compound  symmetry  system  theory  theoretical width of the largest electronic gap close to EF [eV]  theoretical ε(lowest unoccupied) − ε(highest occupied) [eV]
GeO₈Si₂Sn  Cmm2, orthorhombic  neutral oxygen vacancy (next to 1 Ge and 2 Si), 24-atom supercell  DFT-r2SCAN  2.641  2.641